Simulation summary

La<sub>2</sub>Au<sub>3</sub>Al<sub>4</sub>Ge (P-4m2) by r²SCAN+SOC → formation energy -0.82 eV per atom
Zr<sub>2</sub>V<sub>3</sub>Cu (R-3m) by GAM → electronic DOS in a window of about ±0.2 eV centered on the Fermi energy 1.258 states/eV per atom
BaSr<sub>3</sub>Pb<sub>4</sub>Bi<sub>4</sub>S<sub>2</sub> (Amm2) by DFT-r2SCAN → formation energy -0.71 eV per atom
In4GeBi2Te (I-42m) by DFT-r2SCAN → bulk modulus B 39 GPa
Ca<sub>2</sub>Ni<sub>3</sub>As (R-3m), [0001], [11-20] shear strain component = +2.4% by DFT-r2SCAN → electronic DOS in a window of about ±0.2 eV centered on the Fermi energy 0.539 states/eV per atom, energy relative to the unstrained structure 0.964 meV per atom, shearing stress 0.793 GPa
ScGaAl2N4 (Cm) by evGW0@r²SCAN → calculated bandgap 4.73 eV
BaIrRhO6 (P312), at 4 GPa by DFT-PBEsol → atomic volume 14.0 Å³/atom
BaSi<sub>2</sub> (P4<sub>3</sub>32), +0.75% equibiaxial strain in (001) by SevenNet-0 (machine-learned potential) → frequency of the lowest Γ-point optical mode (negative values denote imaginary frequencies) 32.73 cm-1
La<sub>4</sub>InSbSe<sub>2</sub> (P2/m) by DFT-r2SCAN → bulk modulus B 57 GPa
Ca<sub>3</sub>Mg<sub>3</sub>In<sub>2</sub>Ga (P-62m) by DFT-r2SCAN → cell parameter a 7.989 angstrom, c 4.283 angstrom, volumetric mass density 3.454 g/cm^3, mean nearest-neighbour distance 3.042 angstrom
VPd<sub>5</sub> (Cmmm), -1.6% equibiaxial strain in (100) by DFT-r2SCAN → cell parameter a 3.965 angstrom, b 11.47 angstrom, c 3.837 angstrom, volumetric mass density 11.10 g/cm^3, mean nearest-neighbour distance 2.676 angstrom, minimum first-shell distance around V 2.679 angstrom
C40 CrSi<sub>2</sub> by DFT-HSE06 → calculated E<sub>g</sub> (direct) 1.471 eV [experiment: smallest direct gap 0.67 eV (optical absorption)]
MgGa<sub>2</sub>Se<sub>2</sub>S<sub>2</sub> (C2) by MACE-MPA-0+D3(BJ) (machine-learned potential) (remark: without LO-TO splitting) → top zone-centre optical mode 346 cm-1
Rh<sub>2</sub>CoPb (I4/mmm) by PET-OMat-S (machine-learned potential) (remark: without LO-TO splitting) → top zone-centre optical mode 185 cm-1
BaTi2PbO6 (P4/mmm) by DFT-PBEsol → formation energy -2.83 eV per atom
Sc<sub>2</sub>AsSb (P4/mmm) by DFT-PBEsol → formation energy -1.13 eV per atom
Sr<sub>2</sub>CuF<sub>6</sub> (Cmce) by DFT-HSE06 → calculated bandgap 5.49 eV
Ca<sub>3</sub>Al<sub>3</sub>Si<sub>2</sub>NbO<sub>14</sub> (P321) by WC (remark: doubtful: it includes the strain energy of another functional's geometry) → formation energy -3.13 eV per atom
Pt2In3 (P-3m1) by DFT-HSE06 → elastic stiffness c33 241.9 GPa, elastic stiffness c44 49.13 GPa, VRH Poisson's ratio 0.331, polycrystalline P-wave velocity 3.976 km/s, speed of sound (shear waves, polycrystal) 1.999 km/s, Debye temperature (elastic) 245.5 K
Ca<sub>2</sub>LuPt<sub>7</sub>P<sub>3</sub> (I-4m2) by MACE-MPA-0 (machine-learned potential) → elastic stiffness c44 34.22 GPa, VRH Poisson's ratio 0.364, polycrystalline P-wave velocity 3.900 km/s, speed of sound (shear waves, polycrystal) 1.806 km/s, Debye temperature (elastic) 232.8 K
CoPt<sub>6</sub>In (P4/mmm), +0.5% equibiaxial strain in (001) by DFT-PBEsol (remark: not the ground state) → cell parameter a 3.928 angstrom, c 7.818 angstrom, volumetric mass density 18.51 g/cm^3, mean nearest-neighbour distance 2.718 angstrom, minimum first-shell distance around Pt 2.698 angstrom, maximum distance from Pt to its first-shell neighbors 2.845 angstrom
HfZr<sub>6</sub>N<sub>7</sub> (R-3m) by DFT-PBEsol → atomic volume 11.7 Å³/atom
Ba<sub>2</sub>SrSn<sub>3</sub>O<sub>9</sub> (Cmmm) by DFT-PBEsol → formation energy -2.33 eV per atom
PtLi<sub>7</sub> (Fm-3m) by DFT-r2SCAN (remark: doubtful: the k-mesh, or the interpolation on it, may be too coarse) → electronic DOS in a window of about ±0.2 eV centered on the Fermi energy 0.324 states/eV per atom
C<sub>10</sub>O<sub>10</sub>Re<sub>2</sub> (C2/c) by HSE12s → calculated bandgap 3.81 eV
Co<sub>3</sub>Pd<sub>2</sub>Fe<sub>3</sub> (P3m1) by PBEsol+DMFT → max. long-lived d moment (PM state) 2.204 μB, max. d-shell μ<sub>inst</sub> 2.593 μB
gamma′-TiCo<sub>3</sub> by DFT-PBEsol (remark: doubtful) → magnetic moment per atom 0.69 μ_B/atom
Co<sub>2</sub>B (I4/mcm), (001) in-plane biaxial strain of +2.4%, no out-of-plane cell relaxation by DFT-PBEsol → magnetic moment per atom 0.65 μ_B/atom [experiment: unstrained Co2B (Al2Cu type, I4/mcm): saturation moment per atom 0.507 μB (bulk magnetic measurements)]
Sc<sub>5</sub>P<sub>4</sub>Se (Immm), in the unit cell of Sc<sub>5</sub>As<sub>4</sub>Se by MS0 → electronic DOS in a window of about ±0.2 eV centered on the Fermi energy 0.198 states/eV per atom
Ti2Cu3 (I4/mmm), +2.25% shear strain between [001] and [100] by DFT-PBEsol → electronic DOS in a window of about ±0.2 eV centered on the Fermi energy 0.920 states/eV per atom, near-E<sub>F</sub> spin polarization -3.93 %, largest atomic spin magnetic moment 0.259 μB, energy relative to the unstrained structure 1.642 meV per atom, shearing stress 1.739 GPa
Zn<sub>2</sub>SnSe<sub>4</sub> (I-42m) by SevenNet-0 (machine-learned potential) → elastic stiffness c44 19.41 GPa, VRH Poisson's ratio 0.289, polycrystalline P-wave velocity 3.120 km/s, speed of sound (shear waves, polycrystal) 1.699 km/s, Debye temperature (elastic) 188.8 K
MoWO<sub>6</sub> (P4mm), -2% equibiaxial strain in (001) by PET-MAD-S 1.6 (machine-learned potential) → frequency of the lowest Γ-point optical mode (negative values denote imaginary frequencies) -133.9 cm-1